(100) monoclinic Tl2MgCl4 surface [C2/m, no. 12], film thickness 11.6 Å by vdW-DF-C09 → valence band maximum below the vacuum level 6.21 eV
(001) tetragonal barium tungstate surface, film thickness 6.3 Å by DFT (PBEsol) → valence band maximum below the vacuum level 6.78 eV
TlHF2, (100) film, about 9 Å thick (on the ordered crystal's own axes) by MVS → valence band maximum below the vacuum level 6.60 eV
(110) orthorhombic Sn2OFBr surface [Cmme, no. 67], film thickness 7.7 Å by r2SCAN+D3(BJ)-ATM → valence band maximum below the vacuum level 5.30 eV
Cs4BeP2 [R-3m], (10-10) surface, 5.2 Å film by r2SCAN meta-GGA → valence band maximum below the vacuum level 1.21 eV
(100) tetragonal CdBaAsF surface [P4/nmm, no. 129], film thickness 13.1 Å by r2SCAN meta-GGA → valence band maximum below the vacuum level 3.65 eV
(110) monoclinic aluminum niobate surface, film thickness 10.7 Å by mTASK → valence band maximum below the vacuum level 7.11 eV
(100) tetragonal HgPtCs2Br6 surface [I4/mmm, no. 139], film thickness 15.6 Å by HSE12 → valence band maximum below the vacuum level 6.69 eV
ZnBaP, thin film exposing the (010) face, roughly 12 angstroms thick, using the ordered phase's crystallographic axes, outermost zinc atoms replaced by mercury by HSE06 hybrid DFT → valence band maximum below the vacuum level 3.62 eV
(11-20) trigonal AlIn3N3P surface [P3m1, no. 156], film thickness 8.9 Å by DFT (PBEsol) → valence band maximum below the vacuum level 4.75 eV
NaHgPS4 [I-4], (100) surface, 9.5 Å film by HSE06 hybrid DFT (remark: doubtful: the cells may differ in a second way, such as a distortion that only some of them made, so their differences needn't come from the stated change) → valence band maximum below the vacuum level 6.41 eV
BeH2 [I-42d], (110) surface, 8.3 Å film by DFT (PBEsol) → valence band maximum below the vacuum level 7.39 eV
monoclinic PtSSe [Pm, no. 6], free-standing 2D crystal, 1 layer thick by rev-vdW-DF2 → valence band maximum below the vacuum level 5.93 eV
Cs2TlRuF6 [Fm-3m], (110) surface, 13.0 Å film by HSE06 hybrid DFT → valence band maximum below the vacuum level 5.11 eV
(010) monoclinic Sc3NO3 surface [P2_1/m, no. 11], film thickness 7.8 Å by r2SCAN+D3(BJ)-ATM → valence band maximum below the vacuum level 4.58 eV
(100) tetragonal Sn4PbS5 surface [I4, no. 79], film thickness 4.6 Å by DFT-LDA → valence band maximum below the vacuum level 4.80 eV
BaHOBr [Pnma], (010) surface, 10.8 Å film by r2SCAN meta-GGA → valence band maximum below the vacuum level 5.98 eV
Ca4InSb [P4/mmm], (101) surface, 4.3 Å film by r2SCAN+SOC → valence band maximum below the vacuum level 2.49 eV
(100) tetragonal SnCs2Cl3Br surface [I4mm, no. 107], film thickness 5.5 Å by PBEsol+D3 → valence band maximum below the vacuum level 4.72 eV
monoclinic PtSn2S5Se [Cm, no. 8], free-standing 2D crystal, 1 layer thick by HSE06+D3(BJ) (remark: doubtful) → valence band maximum below the vacuum level 6.84 eV
rhombohedral TeSe2 [R-3m, no. 166], free-standing 2D crystal, 3L by optPBE-vdW → valence band maximum below the vacuum level 5.79 eV
(11-20) trigonal ZnHgMg2S4 surface [P3m1, no. 156], film thickness 9.9 Å by PBEsol+D3(BJ) → valence band maximum below the vacuum level 5.83 eV
Ga4AlPSb4 [Imm2], (100) surface, 4.2 Å film by rev-vdW-DF2 → valence band maximum below the vacuum level 4.78 eV
(010) monoclinic SbGaS2Te surface [Cc, no. 9], film thickness 18.6 Å by N12 → valence band maximum below the vacuum level 5.11 eV
Ba5Se4Te [Immm], (100) surface, 9.4 Å film by BEEF-vdW → valence band maximum below the vacuum level 4.24 eV
Rb2HfF6 [P-3m1], (11-20) surface, 9.1 Å film by DFT (PBEsol) → valence band maximum below the vacuum level 8.23 eV
(010) monoclinic GaInPSb surface [Cm, no. 8], film thickness 10.6 Å by MS-B86bl → valence band maximum below the vacuum level 4.81 eV
(100) orthorhombic LaCN2F surface [Cmcm, no. 63], film thickness 5.8 Å by DFT-LDA → valence band maximum below the vacuum level 5.05 eV
monoclinic ZrHf3Se6Te2 [Cm, no. 8], free-standing 2D crystal, 2L by r2SCAN+D3(BJ) → valence band maximum below the vacuum level 5.23 eV
(100) monoclinic NaAsS2 surface [C2/c, no. 15], film thickness 13.2 Å by DFT-LDA → valence band maximum below the vacuum level 5.27 eV
(110) tetragonal SrH4N2 surface [I4_1/amd, no. 141], film thickness 9.6 Å by HSE06 hybrid DFT → valence band maximum below the vacuum level 5.06 eV
(11-20) rhombohedral SnCdPb3S5 surface [R3m, no. 160], film thickness 4.1 Å by HSE06 hybrid DFT → valence band maximum below the vacuum level 5.35 eV